According to r²SCAN, CuTaSe2 in P63mc has a density of 8.97 g/cm³, an energy above competing phases of 109 meV/atom, a cohesive energy of 4.81 eV/atom and a states at Fermi level of 0.02 per eV per atom.
According to r²SCAN, a Ti<sub>3</sub>Sm<sub>4</sub>O<sub>12</sub>(01-12) slab in R-3 has a surface energy of 1.2 J/m².
According to r²SCAN+U, orthorhombic copper(II) niobate has a bulk modulus of 142 GPa.
According to r²SCAN, OsAsSe in P2<sub>1</sub>/c (carriers: holes, per-atom: 0.1) has a superconducting temperature with 0.1 holes per atom in r2SCAN of 1.0 K, a superconducting temperature by anisotropic theory with 0.1 holes per atom in r2SCAN of 1.1 K, an electron-phonon coupling λ with 0.1 holes per atom in r2SCAN of 0.41 and a logarithmic mean energy of the phonons that couple with 0.1 holes per atom in r2SCAN of 19.3 meV.
According to r²SCAN, Li3La5Ti6Nb2O26 in P2 has a volume of 12 Å³ per atom.
According to r²SCAN, Ir<sub>3</sub>Ba<sub>4</sub>LiN<sub>6</sub> in Im-3m has a density of 7.16 g/cm³, an energy above competing phases of 73 meV/atom and a cohesive energy of 4.86 eV/atom.
According to AMSET without the carriers' screening of phonons (r²SCAN's bands fitted to HSE06's, with spin-orbit coupling), AgIn5S8 in F-43m (temperature: 600, bands: hse06, carriers: holes, doping: 19) has a Seebeck coefficient with 10¹⁹ holes per cm³ at 600 K by AMSET of 597 μV/K, a peak power factor with holes at 600 K by AMSET of 11.6 μW/(cm K²), a peak power factor with holes at 600 K by AMSET along the best axis of 11.6 μW/(cm K²), a ratio of the best axis's peak power factor with holes at 600 K by AMSET to the worst axis's at that doping of 1.0 and a peak figure of merit with holes at 600 K for an assumed lattice of 0.56.
According to HSE, ordered In<sub>1.5</sub>Ga<sub>0.5</sub>O<sub>3</sub> in Ia-3 has a formation energy of -1.7 eV per atom.
At the r²SCAN level, BaO<sub>3</sub> in Aea2 shows a volume of 17 Å³ per atom.
At the r²SCAN level, Pt<sub>3</sub>PbO<sub>6</sub> in Cmmm shows a magnetic moment of 0.0 μB per atom.
At the r²SCAN+U level, TiZnLi<sub>2</sub>O<sub>4</sub> in I-42m shows a volume of 11 Å³ per atom.
According to HSE, AlInCs<sub>2</sub>O<sub>4</sub> in I-4 has a magnetic moment of 0.0 μB per atom.
According to r²SCAN+U, Cs3MoO4 in Pnma has a density of 4.81 g/cm³ and an energy above competing phases of -19 meV/atom.
According to r²SCAN+U with the gap of HSE06, with independent particles, LaCuO3 in R-3c (gap: HSE06, wavelength: 400, period: 110, width: 33, height: 164) has a film's refractive index n at 400 nm of 2.31 and a film's extinction coefficient k at 400 nm of 2.65.
According to r²SCAN, Zr2NbReC4 in P63/mmc has a density of 9.08 g/cm³, an energy above competing phases of 137 meV/atom, a cohesive energy of 7.50 eV/atom and a states at Fermi level of 0.26 per eV per atom.
According to r²SCAN+rVV10, the (100) surface of HfGeSe3 in Pnma has a surface energy of 0.2 J/m².
According to r²SCAN, Rb2Na2Sn2Sb2BrCl in R3m has a density of 4.01 g/cm³, an energy above competing phases of 33 meV/atom and a cohesive energy of 2.80 eV/atom.
At the r²SCAN+U level, Cu2ZnNiO4 in C2/m shows a magnetic moment of 0.0 μB per atom.
According to HSE, ordered Mg<sub>0.25</sub>Hg<sub>0.75</sub>As<sub>4</sub> in P2<sub>1</sub> has a calculated band gap of 1.0 eV.
At the HSE level, ordered Ga<sub>0.75</sub>Al<sub>1.25</sub>O<sub>3</sub> in Pm shows a calculated least direct gap of 5.50 eV, a calculated band gap with spin-orbit coupling of 5.39 eV, a density of 4.58 g/cm³ and an energy above competing phases of 8 meV/atom.
At the HSE06 with spin-orbit coupling level, Ge2Bi2Po3Te2 in P-3m1 shows a calculated band gap of 0.0 eV.
According to r²SCAN, Reuss's bound at 300 K, ordered Sn<sub>0.75</sub>Ge<sub>0.25</sub>O<sub>2</sub> in Immm has a Reuss bulk modulus at 300 K by r2SCAN of 199.8 GPa.
At the r²SCAN level, the (101) surface of CaCo2Ni2 in I4/mmm shows a work function of 3.0 eV.
According to r²SCAN+rVV10, Re<sub>4</sub>TlRb<sub>2</sub>CsTe<sub>8</sub>Se<sub>2</sub> in R3 has a density of 6.43 g/cm³ and a cohesive energy of 3.94 eV/atom.